Calculated properties

| Crystal | Symmetry | Method | Lowest zone-center optical phonon frequency (MLIP, imaginary shown as negative) [1/cm] | Highest zone-centre mode wavenumber from an ML force field neglecting LO/TO splitting [1/cm] | Lowest vibrational wavenumber among modes that double the unit cell (machine-learned force field, negative when imaginary) [1/cm] | Largest imaginary phonon frequency from a machine-learning potential (given as negative, 0 if none) [1/cm] | Upper limit of the phonon spectrum predicted by an ML potential [1/cm] | ⟨ωph⟩ (ML potential) [1/cm] |
|---|---|---|---|---|---|---|---|---|
| NaBiTi₂O₆ (sodium bismuth titanate) | P1, #1 | a learned potential, harmonic, on a structure that the potential relaxed and DFT didn't | 45 | 912 | 39 | 0 | 913 | 336 |